First-principles data

We ran r2SCAN meta-GGA on the Ge_{Te}^{×} defect (site 2 of 3) in Ge7S2Se2Te3 (space group Cm) (56-atom cell, from the pure elements) (remark: doubtful: it includes the strain energy of another functional's geometry) and found that its defect formation energy is 1.26 eV.
We ran r2SCAN meta-GGA on the V_{Zn}^{×} defect in Zn4ScLa (space group F-43m) (24-atom cell) and found that its electronic density of states near the Fermi level (within about 0.4 eV) is 0.642 states/eV per atom.
We ran HSE06 hybrid DFT on Ag5Cu3Ti (space group Imm2) and found that its net magnetization is 0.20 μB/atom.
When the V_{Zn}^{×} defect (site 1 of 2) in Zn2Hg3Cd3Se8 (space group Cmm2) (32-atom cell, from the pure elements) is calculated with PET-OMat-S (machine-learned potential), the defect formation energy is 2.79 eV.
When the Pb_{Cu} defect in InHg2CuS4 (space group Pmn2_1) (1 in 4) is calculated with HSE06 hybrid DFT (remark: doubtful: it includes the strain energy of another functional's geometry), the substitution energy is 1.53 eV.
We ran r2SCAN meta-GGA on a neutral C interstitial in Ir7Zn (space group Fm-3m) (32-atom cell) and found that its largest displacement of a host atom is 0.089 angstrom.
When the (010) surface of Y2Cr2C3 (space group C2/m) (8.4 Å film) is calculated with HSE06 hybrid DFT, the vacuum work function is 3.47 eV.
When the (0 1 0) surface plane of TiTa4C5 (space group Immm) (8.8 Å film) is calculated with r2SCAN meta-GGA, the electronic density of states near the Fermi level (within about 0.2 eV) is 0.303 states/eV per atom.
We ran HSE06 hybrid DFT on the (001) surface of CdSnGe2O6 (space group C2/c) (5.3 Å film) and found that its computed bandgap energy is 3.40 eV.
We ran r2SCAN meta-GGA on Ag7Ni (space group Fmmm) and found that its computed bandgap energy is 0.00 eV.
We ran DFT (PBEsol) on the S_{O} defect (next to 6 Ba) in NiBa3O4 (space group R-3c) (1 in 16) and found that its M_tot per cell is 8 μ_B and its largest atomic spin magnetic moment is 1.245 μ_B.
We ran DFT-LDA on H4Hg2N2BrCl (space group Pmm2) and found that its V/N is 14.5 Å^3/atom.
We ran r2SCAN meta-GGA on the (0 0 1) surface plane of Cu3ZrHf (space group Cmcm) (8.4 Å film) and found that its surface formation energy is 1.99 J/m².
When the (010) surface of CuBSSe (space group Cc) (3.6 Å film) is calculated with HSE06 hybrid DFT, the average distance from each atom to its closest neighbor is 1.987 angstrom, the extent of the slab's atomic coordinates along the surface normal is 3.033 angstrom and the shortest nearest-neighbor distance is 1.823 angstrom.
When Hf5ZrZn2O2 (space group Amm2) is calculated with DFT (PBEsol), the heat of formation is -1.20 eV/atom.
When the (1 0 0) surface plane of RuCs4O4 (space group I4/m) (8.5 Å film) is calculated with HSE06 hybrid DFT (remark: not the ground state), the ionization potential (IP) is 2.49 eV.
We ran DFT (PBEsol) on In3AgLa2 (space group P3m1) and found that its lowest zone-centre optic mode frequency (negative when imaginary) is 75.98 cm^-1.
When a neutral F interstitial in CsClF6 (space group R-3) (24-atom cell, from the pure elements) is calculated with r²SCAN+D3(BJ)-ATM (remark: doubtful: it includes the strain energy of another functional's geometry), the defect formation energy is 0.47 eV.
We ran r²SCAN+rVV10 on the Pb_{In} defect in In2GeSiO7 (space group Cm) (1 in 6) (remark: doubtful: it includes the strain energy of another functional's geometry) and found that its substitution energy is 2.50 eV.
We ran HSE06 hybrid DFT on the (1 1 0) surface plane of germanium ditelluride (space group I-42d) (12.4 Å film) and found that its computed bandgap energy is 0.63 eV. Measurements on GeTe2 (phase not stated) find an optical gap of 0.81 eV (film, annealed at 160 °C, partly crystallised, Tauc plot).
We ran r2SCAN meta-GGA on the (1 0 1) surface plane of MnCaSb2 (space group P4/nmm) (11.9 Å film) (remark: not the ground state; doubtful: it includes the strain energy of another functional's geometry) and found that its surface formation energy is 0.74 J/m².
When RbCd4P2Bi (space group C2/m) is calculated with optPBE-vdW, the electronic density of states near the Fermi level (within about 0.4 eV) is 0.133 states/eV per atom.
When the (0 0 1) surface plane of Ni4NbP2 (space group P4_2/mnm) (8.8 Å film) is calculated with HSE06 hybrid DFT (remark: doubtful: it includes the strain energy of another functional's geometry), the surface formation energy is 2.21 J/m².
We ran SevenNet-0 (machine-learned potential) on the Sb_{Mo} defect (site 1 of 3) in Mo3WSSe7 (space group Pm) (1 in 12) (remark: doubtful: it includes the strain energy of another functional's geometry) and found that its substitution energy is 2.84 eV.